First-principles data

DFT (LDA) predicts that an AlCo$_2$Ru(110) slab (space group Fm$\bar{3}$m) (film 8.2 angstroms in thickness) has a density of electronic states g(E) within roughly 0.2 eV on either side of the Fermi level of 0.963 states/eV per atom, a spin polarisation near the Fermi level of -14.15 % and a largest local spin magnetic moment μ$_{spin}$ of 1.345 Bohr magnetons.

MEAM (force field) predicts that the (101) surface of Pd2Cu (space group I4/mmm) (13.2 Å film) has a surface energy of 1.70 J/m^2.

HISS gives a Ni$_2$PtCo(100) slab (space group I$\bar{4}$m2) (film 9.0 angstroms in thickness) a theoretical E$_g$ of 0.00 eV.

hybrid DFT (HSE06) gives the (100) surface of BaCuGe3 (space group I4mm) (4.5 Å film) a density of electronic states g(E) within roughly 0.2 eV on either side of the Fermi level of 0.502 states/eV per atom.

DFT (r2SCAN) gives the $\mathrm{Va_{V}}$ (q = 0) defect (6-fold site) in V$_3$C$_2$Si (space group P6$_3$/mmc) (48-atom supercell, elemental reference states) an E$_f$ of 4.62 eV.

DFT (r2SCAN) predicts that a Ni$_5$V(100) slab (space group Cmmm) (film 5.2 angstroms in thickness) has an average distance from each atom to its closest neighbor of 2.405 angstrom, a film thickness measured between the outermost atomic centers of 3.518 angstrom and a shortest interatomic contact of 2.372 angstrom.

EAM (force field) predicts that Al$_2$Cu$_4$Ni (space group Cm) has a softest optical mode frequency at q = 0 (negative if unstable) of 98.88 cm⁻¹.

hybrid DFT (HSE06) predicts that a neutral Cr-on-Nb antisite in CrNbCN (space group R3m) (28-atom cell, from the pure elements) (remark: doubtful: it includes the strain energy of another functional's geometry) has an E$_f$ of 1.21 eV.